DFT results

SnRh5YP2 (P4/mmm, no. 123), N_i[0] defect, 36-atom cell, μ_i = μ_i(pure element) | PET-OMAD-S (machine-learned potential) | formation enthalpy: 0.79 eV
In2AuNiPd (P3m1, no. 156), (11-20) surface plane, d_slab = 6.5 Å | r2SCAN+rVV10 | work function: 4.53 eV
orthorhombic AISe, (100) surface plane, d_slab = 3.7 Å | DFT-PBEsol | calculated electronic band gap: 1.67 eV [expt.: bulk AgInSe2 (chalcopyrite, I-42d): band gap = 1.24 eV (300 K)]
chalcopyrite ZnGeAs2 (I-42d), Bi substituting for As, 1 in 16 | DFT-HSE06 (remark: doubtful: it includes the strain energy of another functional's geometry) | substitution energy E_sub: 1.06 eV
ZnSr2NAs (P21/m, no. 11), (010) surface plane, d_slab = 8.0 Å | DFT-HSE06 | VBM depth below vacuum: 3.82 eV
TiTaNb3 (P-1) | DFT-r2SCAN | near-Fermi-level density of states (DOS, window half-width ≈ 0.4 eV): 1.353 states/eV per atom
Ni6Pt2CoFe3V4 (C2, no. 5) | MACE-MPA-0 (machine-learned potential) | modulus of rigidity (Hill average): 90.84 GPa | VRH-averaged elastic modulus E: 237.0 GPa | highest Γ-point phonon frequency of the simulation cell: 287.5 1/cm | V2Fe2PtNi3–V2Co2PtNi3 mixing energy (I4mm endmembers as reference): -3.621 meV per atom | Voigt-Reuss-Hill Poisson ratio ν_VRH: 0.305 | v_L (polycrystal): 5.704 km/s
CuHoAs2 (P4/nmm, no. 129) | DFT-r2SCAN | magnetic moment per atom: 0.98 μB per atom
Yb4Os7Ge6 (Im-3m), neutral B interstitial, 34-atom cell, from the pure elements | DFT-HSE06 (remark: doubtful: it includes the strain energy of another functional's geometry) | formation enthalpy: 0.68 eV
Cs2K2CdP2 (R-3m), (11-20) surface, 11.5 Å film | DFT-PBEsol | VBM depth below vacuum: 2.58 eV
manganese aluminum (Pm-3m, no. 221), Nb_Al defect, substitution level 1/16 | DFT-r2SCAN | near-Fermi-level density of states (DOS, window half-width ≈ 0.4 eV): 0.532 states/eV per atom | spin polarization near the Fermi level: -30.08 % | largest local magnetic moment (spin contribution): 3.402 Bohr magnetons
Pd3In (Pm-3m), Re substituting for Pd, 1 in 24 | DFT-PBEsol (remark: doubtful) | substitution energy E_sub: 2.05 eV
Fe2Cu2Sr3As4 (P-3m1, no. 164), Va_Sr[0] defect (next to 6 As, 3 Cu and 3 Fe), 33-atom cell, μ_i = μ_i(pure element) | r2SCAN+rVV10 (remark: doubtful: it includes the strain energy of another functional's geometry) | formation enthalpy: 3.61 eV
SnHgS (P3m1, no. 156) | PET-OMAD-S (machine-learned potential) | stiffness matrix element C44: 14.52 GPa | Voigt-Reuss-Hill Poisson ratio ν_VRH: 0.367 | v_L (polycrystal): 2.420 km/s | isotropic aggregate V_S: 1.108 km/s | θ_D from the mean sound velocity: 127.9 K
TiRu5Al4 (P4/mmm), (110) surface, 8.5 Å film | DFT-HSE06 | calculated electronic band gap: 0.00 eV
BiHg3AgO6 (R-3c, no. 167) | SevenNet-l3i5+D3(BJ) (machine-learned potential) | average volume per atom: 16.3 A^3/atom
NiLa2N2 (Fmmm, no. 69) | DFT-r2SCAN | bulk modulus B: 118 GPa
ScZrBi, (001) film, about 8 Å thick (on the ordered crystal's own axes), with Lu for the outermost Sc | DFT-PBEsol | calculated electronic band gap: 0.00 eV
Ni2Ca2Ge (C2/c, no. 15), (100) surface plane, d_slab = 8.9 Å | r2SCAN+rVV10 | work function: 2.93 eV
AuPtRhTi (I-4m2, no. 119), (100) surface plane, d_slab = 11.9 Å | PET-MAD-S 1.6 (machine-learned potential) | surface energy per unit area: 2.13 J/m2
SnTiSSe3 (P3m1, no. 156), Se_S[0] defect (next to 3 Ti), simulation box of 36 atoms | r2SCAN+D3(BJ) | calculated HOMO-LUMO gap: 0.112 eV
RuBaO4 (P21/c, no. 14), S_O defect (site 4 of 4), substitution level 1/16 | DFT-r2SCAN | calculated largest spacing between adjacent energy levels near the Fermi level: 0.444 eV | calculated HOMO-LUMO gap: 0.444 eV
Al3Cr (I4/mmm, no. 139), Mo_Cr defect, substitution level 1/8 | HISS | near-Fermi-level density of states (DOS, window half-width ≈ 0.4 eV): 0.200 states/eV per atom | spin polarization near the Fermi level: -8.08 % | total magnetization of the cell: 1.542 Bohr magnetons | largest local magnetic moment (spin contribution): 3.766 Bohr magnetons
Ga2In3PAs4 (Cm, no. 8), (010) surface plane, d_slab = 8.3 Å | DFT-r2SCAN | electron affinity χ: 3.81 eV
ScZn2 (P63/mmc), (10-10) surface, 13.5 Å film | DFT-HSE06 | calculated electronic band gap: 0.00 eV
chromium monoboride, (100) thin film, ~9 Å thick, outermost Cr replaced by W | DFT-r2SCAN | near-Fermi-level density of states (DOS, window half-width ≈ 0.2 eV): 0.507 states/eV per atom
Ag3SbSe3 (R-3, no. 148), He_i[0] defect, 28-atom cell, μ_i = μ_i(pure element) | optB86b-vdW (remark: doubtful: it includes the strain energy of another functional's geometry) | formation enthalpy: 0.42 eV
niobium(II) oxide (Pm-3m, no. 221), Zn_Nb defect, substitution level 1/12 | DFT-HSE06 | near-Fermi-level density of states (DOS, window half-width ≈ 0.4 eV): 0.236 states/eV per atom
PuRb2Cl6 (P-3m1, no. 164), (10-10) surface plane, d_slab = 18.8 Å | DFT-HSE06 | electron affinity χ: 4.40 eV
Pd2Si (Fm-3m), As substituting for Si, 1 in 8 | r2SCAN+SOC | near-Fermi-level density of states (DOS, window half-width ≈ 0.4 eV): 0.473 states/eV per atom
Fe4Co3 (R-3m), (0001) surface, 17.0 Å film | DFT-PBEsol | largest local magnetic moment (spin contribution): 2.985 Bohr magnetons
TiN3Cl3 (P-1, no. 2), Va_Ti[0] defect, 28-atom cell, μ_i = μ_i(pure element) | HSE06+D3(BJ) (remark: doubtful: it includes the strain energy of another functional's geometry) | formation enthalpy: 10.37 eV